Relaxed structures from a DFT study of these cases:
- diethylzinc adsorbed on a full inhibitor layer of aniline (bound by aniline → C6H6N* + ½ H2; 4.5 per nm²) on bare TiN(100)
- the reaction ZnEt2 → ZnEt* + Et* (ZnEt2 = diethylzinc) at a full inhibitor layer of aniline (bound by aniline → C6H6N* + ½ H2; 4.5 per nm²) on bare TiN(100)
- the reaction [C6H6N]* + ZnEt2 → Et* + [C6H6N]ZnEt (ZnEt2 = diethylzinc) at a full inhibitor layer of aniline (bound by aniline → C6H6N* + ½ H2; 4.5 per nm²) on bare TiN(100)
- diethylzinc adsorbed on a full inhibitor layer of aniline (bound by aniline → C6H6N* + ½ H2; 4.5 per nm²), less one molecule per cell, on bare TiN(100)
- the reaction ZnEt2 → ZnEt* + Et* (ZnEt2 = diethylzinc) at a full inhibitor layer of aniline (bound by aniline → C6H6N* + ½ H2; 4.5 per nm²), less one molecule per cell, on bare TiN(100)
- the reaction [C6H5N]H* + ZnEt2 → [C6H5N]ZnEt* + C2H6 (ZnEt2 = diethylzinc) at a full inhibitor layer of aniline (bound by aniline → C6H6N* + ½ H2; 4.5 per nm²), less one molecule per cell, on bare TiN(100)

They can include metastable forms and reference structures, such as a clean host or a free molecule. Learned potentials proposed many of the starting structures, and made any amorphous part.

A slab (C44H47N87Ti80), relaxed in r2SCAN+rVV10 with the first 80 atoms held:
258
Lattice="13.3585 0 0 0 13.3585 0 0 0 30" pbc="T T F"
N 0 0 6
N 6.679 0 6
Ti 4.676 0.668 6
Ti 11.355 0.668 6
N 2.672 1.336 6
N 9.351 1.336 6
Ti 0.668 2.004 6
Ti 7.347 2.004 6
N 5.343 2.672 6
N 12.023 2.672 6
Ti 3.34 3.34 6
Ti 10.019 3.34 6
N 1.336 4.008 6
N 8.015 4.008 6
Ti 6.011 4.676 6
Ti 12.691 4.676 6
N 4.008 5.343 6
N 10.687 5.343 6
Ti 2.004 6.011 6
Ti 8.683 6.011 6
N 0 6.679 6
N 6.679 6.679 6
Ti 4.676 7.347 6
Ti 11.355 7.347 6
N 2.672 8.015 6
N 9.351 8.015 6
Ti 0.668 8.683 6
Ti 7.347 8.683 6
N 5.343 9.351 6
N 12.023 9.351 6
Ti 3.34 10.019 6
Ti 10.019 10.019 6
N 1.336 10.687 6
N 8.015 10.687 6
Ti 6.011 11.355 6
Ti 12.691 11.355 6
N 4.008 12.023 6
N 10.687 12.023 6
Ti 2.004 12.691 6
Ti 8.683 12.691 6
Ti 0 0 8.112
Ti 6.679 0 8.112
N 4.676 0.668 8.112
N 11.355 0.668 8.112
Ti 2.672 1.336 8.112
Ti 9.351 1.336 8.112
N 0.668 2.004 8.112
N 7.347 2.004 8.112
Ti 5.343 2.672 8.112
Ti 12.023 2.672 8.112
N 3.34 3.34 8.112
N 10.019 3.34 8.112
Ti 1.336 4.008 8.112
Ti 8.015 4.008 8.112
N 6.011 4.676 8.112
N 12.691 4.676 8.112
Ti 4.008 5.343 8.112
Ti 10.687 5.343 8.112
N 2.004 6.011 8.112
N 8.683 6.011 8.112
Ti 0 6.679 8.112
Ti 6.679 6.679 8.112
N 4.676 7.347 8.112
N 11.355 7.347 8.112
Ti 2.672 8.015 8.112
Ti 9.351 8.015 8.112
N 0.668 8.683 8.112
N 7.347 8.683 8.112
Ti 5.343 9.351 8.112
Ti 12.023 9.351 8.112
N 3.34 10.019 8.112
N 10.019 10.019 8.112
Ti 1.336 10.687 8.112
Ti 8.015 10.687 8.112
N 6.011 11.355 8.112
N 12.691 11.355 8.112
Ti 4.008 12.023 8.112
Ti 10.687 12.023 8.112
N 2.004 12.691 8.112
N 8.683 12.691 8.112
Ti 4.692 0.651 10.221
Ti 11.39 0.655 10.225
N 2.677 1.333 10.241
N 9.36 1.327 10.234
Ti 0.674 2.005 10.226
Ti 7.352 2.002 10.222
N 5.337 2.677 10.238
N 12.02 2.68 10.238
Ti 3.308 3.347 10.227
Ti 9.99 3.353 10.217
N 8.02 4.004 10.249
Ti 6.055 4.685 10.224
Ti 12.734 4.693 10.224
N 10.689 5.352 10.246
Ti 1.975 6.006 10.223
Ti 8.647 6.012 10.224
Ti 4.707 7.33 10.221
Ti 11.385 7.364 10.224
N 9.357 8.011 10.25
Ti 0.639 8.668 10.228
N 5.344 9.357 10.243
N 12.017 9.35 10.245
Ti 3.331 10.026 10.244
Ti 10.022 10.019 10.221
N 1.337 10.678 10.247
Ti 12.706 11.328 10.224
Ti 6.046 11.37 10.225
N 4.003 12.023 10.248
N 10.685 12.024 10.238
Ti 1.961 12.706 10.232
Ti 8.642 12.675 10.22
N 6.677 0.008 10.255
N 1.339 4.004 10.255
N 4.011 5.341 10.254
N 0.001 6.68 10.26
N 6.683 6.692 10.261
N 2.673 8.011 10.254
Ti 7.355 8.701 10.25
N 8.02 10.683 10.259
N 13.354 13.354 10.257
Ti 9.352 1.341 12.217
Ti 5.35 2.669 12.217
Ti 12.035 2.666 12.215
Ti 10.679 5.339 12.225
Ti 2.686 8.019 12.236
Ti 5.345 9.351 12.23
Ti 4.004 12.027 12.237
Ti 10.699 12.017 12.22
N 4.648 0.668 12.321
Ti 2.649 1.334 12.268
N 0.661 1.988 12.309
N 7.356 2.006 12.314
N 3.361 3.34 12.33
N 10.041 3.34 12.332
N 6.01 4.665 12.317
N 12.679 4.676 12.331
Ti 4.011 5.341 12.259
N 2.031 6.011 12.333
N 8.699 6.023 12.334
N 11.349 7.334 12.298
N 4.659 7.354 12.319
Ti 9.351 8.035 12.26
N 10.019 10.025 12.266
Ti 1.33 10.684 12.281
N 12.681 11.329 12.311
N 6.003 11.366 12.332
N 2.006 12.696 12.336
N 8.702 12.704 12.309
N 11.342 0.68 12.358
N 0.675 8.685 12.362
N 7.355 8.708 12.388
N 3.348 10.017 12.402
Ti 6.656 0.018 12.514
Ti 1.364 3.999 12.515
Ti 8.045 3.993 12.506
Ti 6.677 6.652 12.478
Ti 13.346 6.66 12.514
Ti 12.018 9.351 12.521
Ti 13.342 13.348 12.508
Ti 8.028 10.714 12.569
H 3.202 1.979 14.316
H 1.888 11.533 14.251
H 9.732 1.963 14.436
H 9.426 8.619 14.443
N 6.612 0.306 14.47
N 1.267 3.812 14.457
N 8.045 4.038 14.474
N 6.482 6.615 14.469
N 0.023 6.737 14.498
N 8.241 11.057 14.509
N 13.142 13.141 14.487
H 11.61 4.705 14.65
C 11.482 9.336 14.588
H 5.336 11.316 14.601
H 8.569 12.016 14.591
H 7.095 1.161 14.733
H 7.581 4.909 14.761
H 10.638 7.335 14.753
H 0.657 7.487 14.766
H 12.496 0.427 14.933
H 0.746 4.57 14.891
H 6.942 7.427 14.869
H 11.183 10.36 14.853
H 5.538 4.197 14.974
C 10.375 8.369 14.964
C 1.2 11.255 15.048
C 2.452 1.792 15.089
C 5.309 6.327 15.16
H 6.671 9.117 15.211
H 12.389 9.123 15.166
C 1.476 2.781 15.332
C 0.141 12.141 15.345
C 9.274 2.161 15.403
C 4.906 4.993 15.356
C 8.419 3.276 15.541
C 5.335 11.879 15.529
C 11.804 5.225 15.586
C 12.739 6.276 15.62
H 4.774 8.375 15.574
C 6.008 13.113 15.574
C 4.5 7.335 15.721
H 2.427 9.629 15.677
H 3.451 0.038 15.798
C 8.189 10.483 15.759
C 1.585 10.261 15.939
C 2.679 0.767 15.998
H 10.086 8.415 16.02
C 7.346 9.396 16.011
C 3.816 4.689 16.162
H 10.341 0.572 16.343
H 3.582 3.651 16.359
C 9.668 1.407 16.498
C 0.758 2.696 16.541
C 3.395 7.018 16.499
H 4.304 10.362 16.632
C 12.846 11.956 16.583
H 10.485 3.973 16.697
C 11.174 4.801 16.746
C 3.048 5.692 16.736
C 4.784 11.332 16.679
H 9.61 11.82 16.664
C 6.062 0.421 16.814
H 0.023 3.461 16.766
C 8.969 10.961 16.825
H 6.563 1.381 16.864
C 7.992 3.59 16.853
C 13.004 6.86 16.875
H 0.357 7.675 16.914
H 2.811 7.815 16.946
H 12.041 12.632 16.851
H 7.349 4.453 16.994
C 1.946 0.689 17.172
C 7.335 8.751 17.235
C 0.939 10.113 17.157
C 0.991 1.667 17.438
H 2.193 5.445 17.354
H 6.669 7.909 17.393
C 13.24 10.972 17.465
C 9.235 1.73 17.778
C 8.399 2.836 17.94
H 1.26 9.367 17.873
C 4.858 11.994 17.897
H 2.124 13.236 17.867
C 5.499 13.23 17.95
C 11.434 5.403 17.971
C 12.362 6.44 18.023
C 8.95 10.324 18.056
C 8.154 9.201 18.266
H 0.421 1.633 18.36
H 12.722 10.868 18.412
H 9.541 1.138 18.63
H 4.43 11.553 18.788
H 5.562 0.412 18.887
H 8.056 3.111 18.931
H 10.926 5.062 18.864
H 9.57 10.706 18.859
H 12.587 6.925 18.967
H 8.159 8.695 19.224

A molecule (C8H11NZn), relaxed in r2SCAN+rVV10:
21
C8H11NZn
N -0.096 1.35 0.09
C 1.147 0.765 0.222
C 1.273 -0.622 0.406
C 2.516 -1.218 0.54
C 3.679 -0.455 0.495
C 3.568 0.919 0.312
C 2.328 1.523 0.177
H -0.047 2.35 -0.036
H 0.376 -1.237 0.446
H 2.576 -2.291 0.682
H 4.649 -0.923 0.6
H 4.461 1.532 0.273
H 2.26 2.597 0.035
Zn -1.693 0.485 0.125
C -3.956 -0.747 -1.225
C -3.378 -0.408 0.154
H -3.288 -1.393 -1.798
H -4.913 -1.268 -1.137
H -4.129 0.148 -1.824
H -4.08 0.214 0.717
H -3.252 -1.321 0.746

A slab (C46H52N87Ti80Zn), relaxed in r2SCAN+rVV10 with the first 80 atoms held:
266
Lattice="13.3585 0 0 0 13.3585 0 0 0 27.5" pbc="T T F"
N 0 0 6
N 6.679 0 6
Ti 4.676 0.668 6
Ti 11.355 0.668 6
N 2.672 1.336 6
N 9.351 1.336 6
Ti 0.668 2.004 6
Ti 7.347 2.004 6
N 5.343 2.672 6
N 12.023 2.672 6
Ti 3.34 3.34 6
Ti 10.019 3.34 6
N 1.336 4.008 6
N 8.015 4.008 6
Ti 6.011 4.676 6
Ti 12.691 4.676 6
N 4.008 5.343 6
N 10.687 5.343 6
Ti 2.004 6.011 6
Ti 8.683 6.011 6
N 0 6.679 6
N 6.679 6.679 6
Ti 4.676 7.347 6
Ti 11.355 7.347 6
N 2.672 8.015 6
N 9.351 8.015 6
Ti 0.668 8.683 6
Ti 7.347 8.683 6
N 5.343 9.351 6
N 12.023 9.351 6
Ti 3.34 10.019 6
Ti 10.019 10.019 6
N 1.336 10.687 6
N 8.015 10.687 6
Ti 6.011 11.355 6
Ti 12.691 11.355 6
N 4.008 12.023 6
N 10.687 12.023 6
Ti 2.004 12.691 6
Ti 8.683 12.691 6
Ti 0 0 8.112
Ti 6.679 0 8.112
N 4.676 0.668 8.112
N 11.355 0.668 8.112
Ti 2.672 1.336 8.112
Ti 9.351 1.336 8.112
N 0.668 2.004 8.112
N 7.347 2.004 8.112
Ti 5.343 2.672 8.112
Ti 12.023 2.672 8.112
N 3.34 3.34 8.112
N 10.019 3.34 8.112
Ti 1.336 4.008 8.112
Ti 8.015 4.008 8.112
N 6.011 4.676 8.112
N 12.691 4.676 8.112
Ti 4.008 5.343 8.112
Ti 10.687 5.343 8.112
N 2.004 6.011 8.112
N 8.683 6.011 8.112
Ti 0 6.679 8.112
Ti 6.679 6.679 8.112
N 4.676 7.347 8.112
N 11.355 7.347 8.112
Ti 2.672 8.015 8.112
Ti 9.351 8.015 8.112
N 0.668 8.683 8.112
N 7.347 8.683 8.112
Ti 5.343 9.351 8.112
Ti 12.023 9.351 8.112
N 3.34 10.019 8.112
N 10.019 10.019 8.112
Ti 1.336 10.687 8.112
Ti 8.015 10.687 8.112
N 6.011 11.355 8.112
N 12.691 11.355 8.112
Ti 4.008 12.023 8.112
Ti 10.687 12.023 8.112
N 2.004 12.691 8.112
N 8.683 12.691 8.112
N 13.356 0.004 10.237
Ti 4.69 0.657 10.225
Ti 11.345 0.659 10.236
N 2.677 1.331 10.24
N 9.352 1.329 10.238
Ti 0.686 2.034 10.214
Ti 7.358 1.994 10.233
N 5.341 2.677 10.239
N 12.018 2.678 10.238
Ti 3.314 3.346 10.226
Ti 9.989 3.354 10.222
Ti 6.056 4.689 10.229
Ti 12.724 4.692 10.224
N 4.007 5.343 10.245
N 10.685 5.35 10.247
Ti 1.96 6.003 10.224
Ti 8.64 6.005 10.223
Ti 4.702 7.331 10.221
Ti 11.384 7.349 10.235
N 2.675 8.007 10.237
N 9.358 8.01 10.241
Ti 0.662 8.685 10.243
Ti 7.349 8.68 10.235
N 5.339 9.357 10.239
Ti 3.313 10.03 10.22
Ti 10 10.035 10.23
Ti 12.723 11.325 10.225
Ti 6.05 11.369 10.231
N 4.014 12.021 10.244
N 10.688 12.022 10.241
Ti 1.993 12.682 10.222
Ti 8.648 12.679 10.226
N 6.677 0.005 10.258
N 1.337 4.011 10.254
N 8.017 4 10.255
N 6.678 6.685 10.26
N 13.356 6.689 10.264
N 12.015 9.352 10.257
N 1.34 10.682 10.254
N 8.017 10.679 10.256
Ti 9.354 1.333 12.243
Ti 5.354 2.657 12.218
Ti 12.036 2.664 12.218
Ti 3.998 5.346 12.236
Ti 10.679 5.35 12.235
Ti 2.66 8.021 12.224
Ti 9.346 8.02 12.225
Ti 5.351 9.342 12.22
Ti 3.998 12.033 12.24
Ti 10.688 12.028 12.246
Ti 13.35 13.353 12.221
N 4.648 0.669 12.33
Ti 2.65 1.344 12.264
N 0.658 1.994 12.315
N 7.349 1.996 12.323
N 3.363 3.34 12.332
N 10.039 3.341 12.331
N 6.008 4.673 12.329
N 12.678 4.679 12.332
N 2.017 6.012 12.341
N 8.692 6.017 12.335
N 4.646 7.349 12.324
N 0.679 8.692 12.347
N 7.344 8.68 12.344
Ti 12.037 9.364 12.303
N 3.363 10.013 12.326
N 10.026 10.014 12.323
N 6.003 11.358 12.337
N 12.699 11.365 12.323
N 2.002 12.704 12.337
N 8.696 12.691 12.332
N 11.362 0.672 12.387
N 11.33 7.346 12.35
Ti 1.361 4.003 12.507
Ti 8.045 3.998 12.515
Ti 6.643 6.658 12.524
Ti 13.329 6.662 12.509
Ti 1.38 10.696 12.503
Ti 8.042 10.679 12.53
Ti 6.657 13.345 12.519
H 9.89 1.998 14.329
H 11.351 11.895 14.326
H 3.132 1.899 14.368
H 4.881 4.583 14.421
H 3.004 8.537 14.375
N 6.58 0.17 14.492
N 1.302 3.849 14.477
N 8.05 3.945 14.49
N 6.503 6.739 14.508
N 13.327 6.79 14.501
H 9.029 8.227 14.498
N 8.077 10.736 14.503
N 1.5 10.779 14.499
H 11.471 4.834 14.56
H 11.05 9.25 14.627
H 12.798 9.726 14.664
H 5.37 11.142 14.655
H 7.072 1.016 14.773
H 0.667 7.47 14.8
H 7.777 11.669 14.788
H 0.781 4.61 14.906
H 7.53 4.735 14.863
H 7.068 7.509 14.863
H 1.109 11.643 14.868
C 2.307 1.716 15.063
C 11.814 9.851 15.127
C 9.352 2.044 15.274
C 1.388 2.764 15.305
C 11.416 11.312 15.271
C 4.974 5.05 15.398
C 2.58 8.764 15.351
C 8.433 3.095 15.488
C 11.652 5.336 15.509
C 8.84 8.648 15.484
C 1.844 9.954 15.531
C 5.274 11.755 15.545
C 5.818 6.168 15.556
C 12.622 6.356 15.584
C 8.332 9.954 15.594
C 5.87 13.031 15.565
H 3.122 13.201 15.716
H 10.451 11.424 15.767
C 2.376 0.606 15.901
H 12.153 11.877 15.855
H 10.485 0.43 16.1
H 3.479 7.04 16.225
C 9.756 1.205 16.305
H 3.694 3.605 16.323
C 0.563 2.647 16.445
C 2.931 7.951 16.417
C 4.332 4.467 16.484
H 9.536 6.872 16.451
H 10.33 4.039 16.566
C 9.143 7.872 16.592
H 13.222 3.445 16.665
C 11.031 4.854 16.652
H 4.298 10.22 16.665
C 4.689 11.228 16.688
C 5.771 0.418 16.757
H 6.195 1.414 16.782
C 7.961 3.265 16.812
C 5.966 6.676 16.867
C 12.894 6.882 16.874
C 1.474 10.262 16.859
C 8.123 10.438 16.908
C 1.536 0.505 17.003
H 7.268 4.076 17.016
H 0.363 7.579 16.98
H 6.584 7.552 17.021
Zn 11.932 9.253 17.015
H 0.904 11.167 17.033
H 7.726 11.441 17.037
C 0.637 1.538 17.269
C 9.267 1.382 17.593
C 2.601 8.307 17.72
H 1.631 13.026 17.68
C 8.379 2.432 17.833
C 4.511 4.968 17.768
C 11.315 5.378 17.91
C 5.337 6.078 17.944
C 8.926 8.369 17.871
C 1.876 9.477 17.927
C 4.626 11.965 17.864
C 5.159 13.252 17.881
C 12.259 6.393 18.01
C 8.413 9.659 18.014
H 13.349 1.483 18.139
H 9.584 0.729 18.396
H 2.896 7.676 18.549
H 4.013 4.505 18.61
H 9.155 7.76 18.736
H 4.166 11.542 18.749
H 10.953 11.61 18.724
H 5.1 0.498 18.78
H 7.996 2.596 18.835
H 10.821 4.985 18.789
H 12.707 11.702 18.769
H 5.483 6.496 18.934
C 11.918 9.664 18.929
H 1.6 9.776 18.932
H 12.517 6.811 18.976
H 8.24 10.066 19.004
C 11.843 11.172 19.186
H 11.059 9.167 19.389
H 12.807 9.242 19.408
H 11.805 11.42 20.254

A slab (C46H52N87Ti80Zn), relaxed in r2SCAN+rVV10 with the first 80 atoms held:
266
Lattice="13.3585 0 0 0 13.3585 0 0 0 27.5" pbc="T T F"
N 0 0 6
N 6.679 0 6
Ti 4.676 0.668 6
Ti 11.355 0.668 6
N 2.672 1.336 6
N 9.351 1.336 6
Ti 0.668 2.004 6
Ti 7.347 2.004 6
N 5.343 2.672 6
N 12.023 2.672 6
Ti 3.34 3.34 6
Ti 10.019 3.34 6
N 1.336 4.008 6
N 8.015 4.008 6
Ti 6.011 4.676 6
Ti 12.691 4.676 6
N 4.008 5.343 6
N 10.687 5.343 6
Ti 2.004 6.011 6
Ti 8.683 6.011 6
N 0 6.679 6
N 6.679 6.679 6
Ti 4.676 7.347 6
Ti 11.355 7.347 6
N 2.672 8.015 6
N 9.351 8.015 6
Ti 0.668 8.683 6
Ti 7.347 8.683 6
N 5.343 9.351 6
N 12.023 9.351 6
Ti 3.34 10.019 6
Ti 10.019 10.019 6
N 1.336 10.687 6
N 8.015 10.687 6
Ti 6.011 11.355 6
Ti 12.691 11.355 6
N 4.008 12.023 6
N 10.687 12.023 6
Ti 2.004 12.691 6
Ti 8.683 12.691 6
Ti 0 0 8.112
Ti 6.679 0 8.112
N 4.676 0.668 8.112
N 11.355 0.668 8.112
Ti 2.672 1.336 8.112
Ti 9.351 1.336 8.112
N 0.668 2.004 8.112
N 7.347 2.004 8.112
Ti 5.343 2.672 8.112
Ti 12.023 2.672 8.112
N 3.34 3.34 8.112
N 10.019 3.34 8.112
Ti 1.336 4.008 8.112
Ti 8.015 4.008 8.112
N 6.011 4.676 8.112
N 12.691 4.676 8.112
Ti 4.008 5.343 8.112
Ti 10.687 5.343 8.112
N 2.004 6.011 8.112
N 8.683 6.011 8.112
Ti 0 6.679 8.112
Ti 6.679 6.679 8.112
N 4.676 7.347 8.112
N 11.355 7.347 8.112
Ti 2.672 8.015 8.112
Ti 9.351 8.015 8.112
N 0.668 8.683 8.112
N 7.347 8.683 8.112
Ti 5.343 9.351 8.112
Ti 12.023 9.351 8.112
N 3.34 10.019 8.112
N 10.019 10.019 8.112
Ti 1.336 10.687 8.112
Ti 8.015 10.687 8.112
N 6.011 11.355 8.112
N 12.691 11.355 8.112
Ti 4.008 12.023 8.112
Ti 10.687 12.023 8.112
N 2.004 12.691 8.112
N 8.683 12.691 8.112
N 13.355 0.002 10.241
Ti 4.687 0.658 10.224
Ti 11.342 0.658 10.238
N 2.676 1.331 10.243
N 9.351 1.328 10.243
Ti 0.686 2.029 10.209
Ti 7.362 1.993 10.234
N 5.343 2.678 10.238
N 12.018 2.677 10.237
Ti 3.316 3.347 10.228
Ti 9.988 3.353 10.222
Ti 6.056 4.693 10.229
Ti 12.722 4.691 10.219
N 4.008 5.344 10.244
N 10.687 5.349 10.247
Ti 1.965 6.011 10.227
Ti 8.645 6.005 10.224
Ti 4.704 7.333 10.226
Ti 11.388 7.348 10.236
N 2.676 8.009 10.24
N 9.358 8.011 10.244
Ti 0.663 8.687 10.239
Ti 7.348 8.68 10.241
N 5.339 9.357 10.24
Ti 3.312 10.028 10.225
Ti 9.997 10.038 10.229
Ti 12.719 11.325 10.227
Ti 6.05 11.368 10.232
N 4.014 12.021 10.247
N 10.688 12.022 10.246
Ti 1.993 12.68 10.224
Ti 8.648 12.679 10.229
N 6.675 0.005 10.258
N 1.338 4.014 10.252
N 8.017 4.001 10.256
N 0 6.688 10.261
N 6.681 6.686 10.264
N 12.014 9.353 10.252
N 1.338 10.683 10.255
N 8.016 10.679 10.257
Ti 5.351 2.66 12.215
Ti 12.038 2.661 12.215
Ti 10.694 5.338 12.243
Ti 4.002 5.35 12.236
Ti 2.658 8.022 12.238
Ti 9.342 8.02 12.22
Ti 5.355 9.341 12.222
Ti 3.997 12.033 12.245
Ti 10.693 12.027 12.249
Ti 13.352 13.352 12.227
N 4.643 0.673 12.324
Ti 2.649 1.346 12.272
Ti 9.353 1.33 12.262
N 0.656 1.992 12.286
N 7.346 1.992 12.313
N 3.361 3.343 12.338
N 10.041 3.345 12.312
N 6.017 4.671 12.327
N 12.671 4.676 12.321
N 2.017 6.017 12.349
N 8.698 6.016 12.343
N 4.655 7.35 12.333
N 11.34 7.354 12.341
N 0.676 8.689 12.331
Ti 12.034 9.359 12.301
N 3.363 10.02 12.323
N 10.019 10.013 12.322
N 6.002 11.359 12.328
N 12.693 11.366 12.343
N 2.001 12.699 12.341
N 8.69 12.695 12.332
N 11.365 0.67 12.389
N 7.348 8.681 12.365
Ti 1.363 4.015 12.472
Ti 8.045 3.998 12.5
Ti 6.653 6.654 12.533
Ti 13.332 6.681 12.503
Ti 1.37 10.694 12.502
Ti 6.652 13.356 12.5
Ti 8.037 10.684 12.551
H 10.059 2.083 14.204
H 4.854 4.575 14.325
H 3.203 8.641 14.287
N 1.214 3.793 14.441
H 10.7 6.285 14.432
N 6.505 0.188 14.486
H 3.105 1.915 14.488
N 8.052 3.84 14.482
N 0.003 6.665 14.499
N 6.538 6.679 14.535
H 11.007 8.994 14.548
H 12.748 9.498 14.512
N 1.441 10.667 14.499
N 8.036 10.856 14.509
H 10.654 11.414 14.47
H 5.401 11.119 14.68
H 7.739 11.823 14.671
H 6.957 1.051 14.778
H 0.532 4.451 14.806
H 7.445 4.531 14.913
H 0.93 6.883 14.859
H 7.097 7.435 14.926
H 8.949 8.363 14.906
H 0.974 11.47 14.914
C 2.169 1.637 14.984
C 11.784 9.594 15.028
C 9.443 1.939 15.088
C 1.155 2.613 15.123
C 2.653 8.685 15.226
C 11.36 11.047 15.241
C 4.977 4.969 15.328
C 11.201 5.89 15.315
H 12.221 11.721 15.266
C 8.464 2.911 15.395
C 12.581 6.137 15.491
C 1.792 9.776 15.469
C 5.152 11.786 15.499
C 5.675 13.095 15.492
C 5.868 6.042 15.551
H 2.904 13.071 15.575
H 10.586 0.253 15.724
C 2.101 0.432 15.675
C 8.229 10.233 15.711
C 8.709 8.916 15.815
C 9.822 0.968 16.006
C 0.058 2.303 15.955
H 3.677 6.982 15.999
H 12.616 3.029 16.06
H 3.61 3.545 16.15
H 9.39 5.133 16.139
C 3.016 7.802 16.233
H 10.8 11.195 16.17
C 10.446 5.287 16.311
C 4.3 4.35 16.372
C 1.03 0.165 16.518
C 5.383 0.554 16.603
C 0.009 1.107 16.648
H 5.732 1.579 16.599
H 4.164 10.26 16.624
C 4.485 11.293 16.614
C 7.946 2.892 16.71
C 13.137 5.78 16.744
Zn 12.005 8.755 16.791
C 1.32 9.91 16.796
H 0.834 5.971 16.912
C 6.047 6.44 16.897
C 7.97 10.919 16.92
H 7.607 11.939 16.871
H 7.214 3.645 16.992
H 0.651 10.732 17.026
H 6.702 7.276 17.11
H 9.305 7.311 17.098
C 8.924 8.323 17.052
H 1.023 12.62 17.11
C 9.263 0.94 17.277
H 12.524 0.91 17.302
C 11.022 4.905 17.518
C 2.571 7.984 17.538
C 8.34 1.928 17.621
C 4.694 0.061 17.697
C 4.5 4.755 17.686
C 12.373 5.172 17.724
C 4.256 12.097 17.724
C 1.731 9.058 17.808
C 5.385 5.805 17.932
H 9.551 0.177 17.99
C 8.163 10.314 18.147
C 8.642 9.008 18.229
H 10.423 4.423 18.28
H 2.883 7.305 18.32
H 4.494 0.718 18.537
H 3.973 4.268 18.498
H 7.906 1.937 18.615
H 3.739 11.7 18.589
H 12.843 4.897 18.662
C 11.992 8.382 18.697
H 1.373 9.229 18.817
H 5.553 6.147 18.948
H 11.152 7.718 18.914
H 12.895 7.819 18.947
H 7.94 10.87 19.051
H 8.807 8.536 19.189
H 10.979 10.211 19.323
H 12.732 10.339 19.348
C 11.897 9.657 19.539
H 11.9 9.446 20.615
